Task: estimate the r2SCAN result for RaSrHfSnO6 in F-43m.
Answer: electron occupation of the 5d subshell per hafnium atom 1.8, Hf 5d-band center vs. VBM (occupied states) -2.78 eV, electron occupation of the 5s subshell per tin atom 0.6, Sn 5s-band center vs. VBM (occupied states) -6.27 eV, electron occupation of the 5p subshell per tin atom 0.9 and Sn 5p-band center vs. VBM (occupied states) -3.74 eV

Task: estimate the r2SCAN result for AcSnF7 in #4.
Answer: electron occupation of the 5p subshell per tin atom 0.6, Sn 5p-band center vs. VBM (occupied states) -3.20 eV, electron occupation of the 2p subshell per fluorine atom 5.6 and F 2p-band center vs. VBM (occupied states) -1.42 eV